Simulation summary

- Fd-3m ZrW2(110) on Fd-3m Ca2Ta2O7(110): r2SCAN+rVV10 (remark: this method failed a lab check: work of separation) work of separation 1.84 J/m²
- C2/c YNbO4(010)/Cmc2_1 Zn2PN3(100): r2SCAN+rVV10 work of separation 1.75 J/m², shortest distance across 1.93 Å, interface dipole 0.79 eV
- I4/mcm W5Si3(100)/P4/nmm BaHI(001): r2SCAN+rVV10 (remark: this method failed a lab check: work of separation) work of separation 0.72 J/m²
- R-3m Sb(01-15)/P6_3/mmc MnBi(10-11): r2SCAN+rVV10 work of separation 1.17 J/m², shortest distance across 2.69 Å, contact potential 0.59 eV
- P-6m2 MoC(10-10)/Fd-3m LaRh2(111): r2SCAN+rVV10 work of separation 3.70 J/m², shortest distance across 2.03 Å, contact potential 2.58 eV
- Pm-3m LaSn3(100)/Cmc2_1 Ag2GeS3(100): r2SCAN+rVV10 (remark: this method failed a lab check: work of separation) work of separation 1.07 J/m²
- Ccce AuSn4(010) on Im-3m Ta(100): r2SCAN+rVV10 work of separation 2.92 J/m², shortest distance across 2.73 Å, contact potential 0.44 eV
- P-3m1 HfTe2(0001)/Fm-3m PrH2(111): r2SCAN+rVV10 work of separation 1.54 J/m², shortest distance across 3.18 Å, contact potential 1.94 eV